{"compound": "Mg₂YAs₂", "space_group": "P3̄m1", "method": "PET-OMAD-S (machine-learned potential)", "modulus of rigidity (Hill average) [GPa]": 35.59, "aggregate Young's modulus Y (VRH) [GPa]": 90.44, "C11 [GPa]": 107.6, "C12 [GPa]": 43.17, "C13 [GPa]": 47.52, "C33 [GPa]": 99.54}
{"compound": "Mo₅Pt₃", "space_group": "Cmmm", "method": "PET-MAD-S 1.6 (machine-learned potential)", "modulus of rigidity (Hill average) [GPa]": 123.1, "aggregate Young's modulus Y (VRH) [GPa]": 319.1, "ν_H": 0.296, "speed of sound (longitudinal, polycrystalline) [km/s]": 5.402, "polycrystalline transverse sound velocity [km/s]": 2.909, "θ_D^el [K]": 390.4}